We ran RPBE on VN (Fm-3m) (in tension along [100], other stresses relaxed) (remark: the same calculation in r2SCAN missed its lab check; in r2SCAN the structure is unstable, or nearly so, even before it's strained; earlier instabilities weren't tested) and found that its ideal tensile strength σ_ideal at the first Cauchy stress maximum is 26.8 GPa.
When antipolar orthorhombic (Pbca) Hf0.5Zr0.5O2 doped with 12.5 cat.% Cr, charge-compensated by oxygen vacancies on 3.12% of the O sites (stress-free, one quasi-random Hf14Zr14Cr4O62 cell) is calculated with LDA (remark: not checked against measurements), the shortest edge length of the pseudo-cubic unit cell is 4.959 Å, the intermediate pseudocubic lattice constant is 4.980 Å and the longest pseudocubic lattice parameter is 5.138 Å.
We ran r²SCAN on aluminum substituting for gallium together with added fluorine near the amorphous HfO2/amorphous InGaZnO4 interface (2.9 Å into the amorphous InGaZnO4 from interface 1) (remark: one site in one model; its depth differs with its charge; not checked against measurements) and found that its F binding energy relative to interstitial F 5.0 Å into a-InGaZnO4, positive if bound, E_F at midgap of a-InGaZnO4 is 0.36 eV and its binding energy versus interstitial F 5.0 Å into amorphous InGaZnO4, positive if bound, n-type limit with E_F at the a-InGaZnO4 CBM is 0.36 eV.
We ran HSE06 (partly with r2SCAN force constants) + T-matrix on Ba on Ga's site in zinc-blende GaAs (F-43m) (charge -1, Ba relaxed off the site) (remark: not checked against measurements; the defect's scattering is probably a little low; a charged defect's resonance can depend on the cell's size; from a small supercell, whose images affect the defect strongly; rough, as an atom is too loosely held to be harmonic) and found that its minimum resonant phonon-scattering frequency, sharp or broad, from the phase shifts δ(ω) is 0.66 THz.
We ran PBEsol ΔSCF on r2SCAN+rVV10 geometries on an O atom (bonded to C) of intact adsorbed CO on uncovered (100) face of Si0.5Ge0.5, reconstructed into asymmetric dimers with primitive (2×2) periodicity (coverage 0.82 per nm²) (remark: one random arrangement of the alloy; less sure, as electrons probably drifted into a level that the hole pulls down) and found that its BE(O 1s) relative to E_vac of the surface prior to adsorption (single-line experimental calibration) is 538.08 eV.
We ran PBEsol ΔSCF on r2SCAN+rVV10 geometries on a surface Ta atom (bonded to 5 N, and to Cl of the adsorbate; 0.6 Å below the adsorbate-free surface's top heavy atom; one of 3 alike) beside intact adsorbed SiCl4 on clean, distorted cubic TaN(100) surface (coverage 0.65 per nm²) (remark: its lab check passed, but had no case like this; the thin slab distorts; the surface is metastable, as it has a lower form; partly dissociated, with a bond stretched by over 18%; the slab is probably too thin, so it may be 0.4 eV off; its calibration, in a metal, may not carry over; at best metastable, as a reacted form is lower) and found that its Ta 4f7/2 binding energy (referenced to the Fermi level, calibrated to one measured line) is 23.73 eV.
When the gas-phase reaction SiH2I2 + (CH3)3CNH2 → SiHI2NHC(CH3)3 + H2 is calculated with ωB97X-D3(BJ), the Si–N internuclear separation for the new bond in the first-listed product is 1.69 Å, the Mayer bond order of the new Si-N bond in the first product is 1.28, the partial atomic charge (Hirshfeld) on Si in product 1 is 0.28 e, the bond length d_H-H (new bond in product 2) is 0.76 Å and the Mayer bond index for the second product's new H-H bond is 1.00.
We ran r²SCAN on Cd_Nb in ζ-niobia and found that its no. of unpaired electrons for defect charge +3 is 0.0, its no. of unpaired electrons for defect charge +2 is 1, its no. of unpaired electrons for defect charge +1 is 0.0, its no. of unpaired electrons for defect charge -3 is 0.0 and its local magnetic moment on the Cd atom in charge state +2, within its PAW sphere is 0.01 μ_B.
When Ti_La in hexagonal lanthanum(III) oxide (P-3m1, #164) (charge 0, spin 1/2, about Cs symmetry, nucleus: O with 1 Ti at 2.03 Å and 3 La at 2.45 to 2.51 Å, 2.03 Å from the atom with the most spin) is calculated with r2SCAN on HSE06 geometries, the C_Q(¹⁷O) is -0.89 MHz and the Voronoi spin population of the atom is 0.036 electrons.
When potassium diffusion via vacancies in elemental tantalum (Im-3m, #229) (on Ta's site, paired with a vacancy of Ta) is calculated with PBEsol on r2SCAN geometries (remark: the same calculation in r2SCAN missed its lab check on differences between solutes; may not be converged with the cell's size), the activation energy of diffusion with equilibrium vacancies is 3.04 eV and the extrinsic diffusion activation energy (fixed vacancy concentration) is -0.24 eV.
We ran PBEsol on HSE06 geometries on Al on Mg's site next to Ti on Mg's site in MgO (Fm-3m) (charge +1, spin 1, about C2v symmetry, nucleus: Mg with 6 O at 2.09 to 2.30 Å, 2.98 Å from the atom with the most spin, mean of 2 alike) and found that its C_Q(²⁵Mg) is 5.52 MHz and its Voronoi spin population of the atom is 0.016 electrons.
When the Sn_In-O_P associate in indium monophosphide (in its lowest form at each charge) is calculated with DD-r2SCAN (remark: the pair may not be bound), the V_rel (q = +2, E_F = VBM) is -7.7 Å³, the relaxation volume for q = +2, E_F at the CBM is 20.4 Å³, the minimum dE_f/dε over defect orientations for biaxial tensile strain in the (001) plane, q = +2, E_F at the VBM is 18 meV/%, the (dE_f/dε_∥)_max over orientations, (001) biaxial strain, tension positive, q = +2, E_F = E_VBM is 38 meV/%, the lowest slope of formation energy vs. tensile strain among defect orientations, uniaxial stress along [110], charge +2, Fermi level at the valence band maximum is -19 meV/% and the maximum strain derivative of the defect formation energy over orientations, uniaxial tension along [110], charge state +2, Fermi level at the VBM is 43 meV/%.